| compound | case | functional | remark | result |
|---|---|---|---|---|
| the reaction CH3CH2CH2* → CH3CHCH2* + H* on Mo(110) | - | harmonic transition-state theory on RPBE//rev-vdW-DF2 | - | log10 of the forward rate coefficient in s⁻¹ at 200 °C 10.5; log10 of the forward rate coefficient in s⁻¹ at 300 °C 10.9; log10 of the forward rate coefficient in s⁻¹ at 400 °C 11.2; base-10 logarithm of the per-site reverse rate constant in s⁻¹ at 300 °C and unit coverages 6.8 |
| COH* dissociation into OH* and C* on Rh(211) | - | harmonic transition-state theory on optB88-vdW//rev-vdW-DF2 | the same calculation in rev-vdW-DF2 missed its lab check on barriers | log10 of the forward rate coefficient in s⁻¹ at 200 °C 2.8; log10 of the forward rate coefficient in s⁻¹ at 300 °C 4.5; log10 of the forward rate coefficient in s⁻¹ at 400 °C 5.7; base-10 logarithm of the per-site reverse rate constant in s⁻¹ at 300 °C and unit coverages 0.5 |
| reaction SiN(CH3)2* + H* → HN(CH3)2* + Si* on Si-terminated C49-TiSi2(021) (axes a < c < b) | - | harmonic transition-state theory on RPBE//rev-vdW-DF2 | the saddle is only one stage's, and another may be higher; DFT didn't follow the whole path | log10 of the forward rate constant in site⁻¹ s⁻¹ at 200 °C and unit coverages -0.4; log10 of the forward rate constant in site⁻¹ s⁻¹ at 300 °C and unit coverages 1.9; log10 of the forward rate constant in site⁻¹ s⁻¹ at 400 °C and unit coverages 3.6; base-10 logarithm of the per-site reverse rate constant in s⁻¹ at 300 °C and unit coverages 7.3 |
| reaction Ni(tmeda)* → Ni(CH3N(CH2)CH2CH2N(CH3)CH3)* + H* on Ni/Si-terminated NiSi(111) | tmeda: tetramethylethylenediamine | harmonic transition-state theory on RPBE//rev-vdW-DF2 | - | log10 of the forward rate coefficient in s⁻¹ at 200 °C 3.7; log10 of the forward rate coefficient in s⁻¹ at 300 °C 5.6; log10 of the forward rate coefficient in s⁻¹ at 400 °C 6.9; base-10 logarithm of the per-site reverse rate constant in s⁻¹ at 300 °C and unit coverages 0.4 |